Calculated properties

- amorphous SiO2 with 4.1×10¹⁴ OH/cm², reaction O-H* + HfCp(NMe2)3 → O-Hf(C5H5)(NMe2)2* + HNMe2 (HfCp(NMe2)3 = (cyclopentadienyl)tris(dimethylamido)hafnium) at a full inhibitor layer of trimethoxy(phenyl)silane (bound by SiPh(OMe)3 + H* → SiC8H11O2* + CH4O; 2.1 per nm²), less one molecule per cell,, 1.45 nm² of surface per supercell: r2SCAN+rVV10 (remark: one patch of a glass that a learned potential made; the reference layer relaxed to a lower form; the slab has a lower form) QTAIM charge of the reacting O atom at the transition state -1.54 e, QTAIM charge of the reacting H atom at the transition state 0.60 e, QTAIM charge of the reacting Hf atom at the transition state 2.36 e, QTAIM charge of the reacting N atom at the transition state -1.22 e
- Cu2O(100) with bridging OH at an areal density of 5.6/nm², standing in for copper's native oxide, reaction O-H* + Hf(NMe2)4 → O-Hf(NMe2)3* + HNMe2 (Hf(NMe2)4 = tetrakis(dimethylamido)hafnium) at a full inhibitor layer of 3-hexyne (bound by hexyne + H* → C6H11*; 2.8 per nm²), less one molecule per cell,, 1.43 nm² of surface per supercell: r2SCAN+rVV10 QTAIM charge of the reacting O atom at the transition state -1.19 e, QTAIM charge of the reacting H atom at the transition state 0.53 e, QTAIM charge of the reacting Hf atom at the transition state 2.42 e, QTAIM charge of the reacting N atom at the transition state -1.26 e
- TiN(111) terminated by a full O overlayer where the next N plane would sit, with one H per three O, reaction Mo(MeCp)(CO)2(NO) → Mo(MeCp)(CO)(NO)* + CO (Mo(MeCp)(CO)2(NO) = dicarbonyl(methylcyclopentadienyl)(nitrosyl)molybdenum), 0.93 nm² of surface per supercell: r2SCAN+rVV10 QTAIM charge of the reacting O atom at the transition state -1.28 e, QTAIM charge of the reacting Mo atom at the transition state 1.54 e, QTAIM charge of the reacting C atom at the transition state 1.00 e
- amorphous Al2O3 with 7.2 OH per nm², reaction [C4H9O3P]H* + HfCl4 → [C4H9O3P]HfCl3* + HCl at a full inhibitor layer of butylphosphonic acid (bound by BuPO3H2 + OH* → PC4H10O3* + H2O; 5.4 per nm²), less one molecule per cell,, 1.11 nm² cell: r2SCAN+rVV10 (remark: one patch of a glass that a learned potential made; the reference layer relaxed to a lower form; the slab has a lower form) QTAIM charge of the reacting O atom at the transition state -1.45 e, QTAIM charge of the reacting H atom at the transition state 0.45 e, QTAIM charge of the reacting Hf atom at the transition state 2.48 e, QTAIM charge of the reacting Cl atom at the transition state -0.48 e
- bare Ru(0001), reaction RuO4 → RuO3* + O* at a full inhibitor layer of bis(dimethylamino)dimethylsilane (bound by SiMe2(NMe2)2 → SiC6H17N2* + ½ H2; 1.9 per nm²), less one molecule per cell,, 1.57 nm² cell: r2SCAN+rVV10 (remark: an unconfirmed saddle) QTAIM charge of the reacting O atom at the transition state -0.98 e
- amorphous HfO2 with 6.7×10¹⁴ OH/cm², reaction O-H* + HfCpCl3 → O-HfCl3* + CpH (HfCpCl3 = trichloro(cyclopentadienyl)hafnium) at a full inhibitor layer of bis(dimethylamino)dimethylsilane (bound by SiMe2(NMe2)2 + H* → SiC4H12N* + C2H7N; 1.7 per nm²), less one molecule per cell,, 1.19 nm² of surface per supercell: r2SCAN+rVV10 (remark: an unconfirmed saddle; one patch of a glass that a learned potential made; other bonds change too) QTAIM charge of the reacting O atom at the transition state -1.29 e, QTAIM charge of the reacting H atom at the transition state 0.58 e, QTAIM charge of the reacting Hf atom at the transition state 2.45 e, QTAIM charge of the reacting C atom at the transition state -0.15 e
- amorphous TiO2 with 4.1 OH per nm², reaction MoF6 → MoF5* + F*, 1.46 nm² cell: r2SCAN+rVV10 (remark: one patch of a glass that a learned potential made) QTAIM charge of the reacting O atom at the transition state -1.09 e, QTAIM charge of the reacting Ti atom at the transition state 2.36 e, QTAIM charge of the reacting Mo atom at the transition state 3.17 e, QTAIM charge of the reacting F atom at the transition state -0.69 e
- a-Si2N2O (NH2: 1.7 nm⁻², OH: 3.4 nm⁻², NH: 3.4 nm⁻²), reaction Mo(CO)6 → Mo(CO)5* + CO, 1.18 nm² of surface per supercell: r2SCAN+rVV10 (remark: one patch of a glass that a learned potential made; the slab has a lower form) QTAIM charge of the reacting O atom at the transition state -1.45 e, QTAIM charge of the reacting Mo atom at the transition state 1.46 e, QTAIM charge of the reacting C atom at the transition state 1.10 e
- β-Si3N4(0001) with 6.0 OH and 6.0 NH per nm², reaction Ru(tmm)(CO)3 → Ru(tmm)(CO)2* + CO (Ru(tmm)(CO)3 = tricarbonyl(trimethylenemethane)ruthenium), 1.50 nm² cell: r2SCAN+rVV10 (remark: the slab has a lower form) QTAIM charge of the reacting O atom at the transition state -1.48 e, QTAIM charge of the reacting Ru atom at the transition state 0.89 e, QTAIM charge of the reacting C atom at the transition state 1.10 e
- GaN(0001), with OH on three in four of the top Ga atoms and H2O on the rest, reaction O-H* + SiMe3(NMe2) → O-SiMe3* + HNMe2 (first ligand exchange), 1.05 nm² cell: r2SCAN+rVV10 (remark: the polar slab has an unscreened field) q_B(reacting O, TS) -1.40 e, q_B(reacting H, TS) 0.45 e, q_B(reacting Si, TS) 2.98 e, q_B(reacting N, TS) -1.27 e
- clean W(110), reaction [C4H10O3P]H* + Hf(NMe2)4 → [C4H10O3P]Hf(NMe2)3* + HNMe2 (Hf(NMe2)4 = tetrakis(dimethylamido)hafnium) at a full inhibitor layer of butylphosphonic acid (bound by BuPO3H2 → PC4H10O3* + ½ H2; 5.4 per nm²), less one molecule per cell,, 1.48 nm² of surface per supercell: r2SCAN+rVV10 (remark: the reference layer relaxed to a lower form) QTAIM charge of the reacting O atom at the transition state -1.55 e, QTAIM charge of the reacting H atom at the transition state 0.47 e, QTAIM charge of the reacting Hf atom at the transition state 2.41 e, QTAIM charge of the reacting N atom at the transition state -1.20 e
- clean Mo(110), reaction [C2H5O]* + Mo(NtBu)2(NMe2)2 → NMe2* + [C2H5O]Mo(NtBu)2(NMe2) (Mo(NtBu)2(NMe2)2 = bis(tert-butylimido)bis(dimethylamido)molybdenum) at a full inhibitor layer of ethanol (bound by EtOH → C2H5O* + ½ H2; 5.9 per nm²), less one molecule per cell,, 1.54 nm² of surface per supercell: r2SCAN+rVV10 (remark: an unconfirmed saddle; the reference layer relaxed to a lower form) QTAIM charge of the reacting O atom at the transition state -1.17 e, QTAIM charge of the reacting N atom at the transition state -1.11 e
- amorphous MoO3 with 4.1 OH/nm² (model of the native oxide on Mo), reaction MoCp2H2 → MoH(C5H5)2* + H* (MoCp2H2 = bis(cyclopentadienyl)dihydridomolybdenum), 1.46 nm² of surface per supercell: r2SCAN+rVV10 (remark: one patch of a glass that a learned potential made) QTAIM charge of the reacting O atom at the transition state -1.01 e, QTAIM charge of the reacting H atom at the transition state -0.20 e
- amorphous Ta2O5 with 4.7×10¹⁴ OH/cm², reaction O-[C4H12NSi]* + HfCl4 → O-HfCl3* + [C4H12NSi]Cl at a full inhibitor layer of bis(dimethylamino)dimethylsilane (bound by SiMe2(NMe2)2 + H* → SiC4H12N* + C2H7N; 3.1 per nm²), less one molecule per cell,, 1.27 nm² of surface per supercell: r2SCAN+rVV10 (remark: one patch of a glass that a learned potential made; the slab has a lower form) QTAIM charge of the reacting O atom at the transition state -1.32 e, QTAIM charge of the reacting Si atom at the transition state 2.89 e, QTAIM charge of the reacting Hf atom at the transition state 2.52 e, QTAIM charge of the reacting Cl atom at the transition state -0.67 e
- pristine monoclinic ZrO2(-111), etch step *Zr + *OH + HCl(g) → *Zr-Cl + H2O(g) (HCl turning OH into H2O; once the site has reacted with 1 HCl), periodic surface cell, 1.33 nm² in area: r2SCAN+rVV10 Bader atomic charge of the reacting oxygen atom in the transition-state structure -1.30 e, Bader atomic charge of the reacting chlorine atom in the transition-state structure -0.37 e, Bader atomic charge of the reacting hydrogen atom in the transition-state structure 0.38 e
- amorphous WO3 with 4.1 OH per nm² (a model of tungsten's native oxide), reaction O-H* + HfCpCl3 → O-Hf(C5H5)Cl2* + HCl (HfCpCl3 = trichloro(cyclopentadienyl)hafnium), 1.46 nm² cell: r2SCAN+rVV10 (remark: one patch of a glass that a learned potential made) QTAIM charge of the reacting O atom at the transition state -1.13 e, QTAIM charge of the reacting H atom at the transition state 0.45 e, QTAIM charge of the reacting Hf atom at the transition state 2.42 e, QTAIM charge of the reacting Cl atom at the transition state -0.47 e